Computed values

Task: estimate the r2SCAN result for a neutral vacant hydrogen site (Va_H) in gunningite (H2ZnSO5) (supercell size: 36 atoms).
Answer: total magnetization of the cell 1 Bohr magnetons and maximum atom-resolved spin moment 0.288 Bohr magnetons

Q: What does LDA give for a cadmium atom occupying an aluminum lattice site (Cd_Al) (next to 2 Ag and 10 Al) in Ag5Al6 (C2/m) (1 of 18 replaced)?
A: The DOS within ~0.4 eV of EF is 0.312 states/eV per atom.

Task: estimate the r2SCAN result for a mercury atom occupying a gold lattice site (Hg_Au) in PdAu (R-3m) (1 of 16 replaced).
Answer: cell parameter a 2.868 angstrom, length of lattice vector c 13.75 angstrom, average nearest-neighbor distance at the 12-coordinate dopant site 2.862 angstrom and volumetric strain based on volume per atom 0.521 %

Q: What does PBEsol give for CaPb2SnTe4 (P2/m)?
A: The incompressibility is 44 GPa.

Q: What does HSE06 give for MgIn2SiO6 (I4/m)?
A: The average volume per atom is 10.0 A^3/atom.

Q: What does HSE06 give for Mg2PtAl (0001) (P6_3/mmc) (12.9 Å thick film)?
A: The DOS within ~0.2 eV of EF is 0.244 states/eV per atom.

Q: What does r2SCAN give for a neutral Te vacancy (next to 3 Hg and 1 Zn) in HgZn2STe2 (P3m1) (24-atom cell)?
A: The average outward relaxation of the first-neighbor shell around the defect is -0.381 angstrom and the largest displacement magnitude among host-lattice atoms is 0.725 angstrom.

Q: What does LDA give for Rb4IrO4 (010) (C2/m) (9.7 Å thick film)?
A: The work function Φ is 2.81 eV.

Q: What does HSE06 give for In3AlAs4 (P-4m2)?
A: The calculated maximum gap around the Fermi energy is 0.891 eV and the calculated ε(lowest unoccupied) − ε(highest occupied) is 0.891 eV.

Task: estimate the PBEsol result for ScInW2O8 (P-3m1).
Answer: elastic modulus C13 18.52 GPa, elastic modulus C33 37.29 GPa, elastic modulus C44 12.40 GPa and Poisson's ratio (Voigt–Reuss–Hill average) 0.297

Task: estimate the HSE06 result for a manganese atom occupying a copper lattice site (Mn_Cu) in Mg6LaCu2 (P4/mmm) (25% Mn-doped).
Answer: total magnetization of the cell 3.802 Bohr magnetons and maximum atom-resolved spin moment 4.314 Bohr magnetons

Q: What does r2SCAN give for a selenium atom occupying a tellurium lattice site (Se_Te) in Pd2BiTe3 (P-3m1) (1 of 18 replaced)?
A: The cell parameter a is 8.148 angstrom, the length of lattice vector c is 5.316 angstrom, the average nearest-neighbor distance at the 3-coordinate dopant site is 2.629 angstrom and the volumetric strain based on volume per atom is -0.708 %.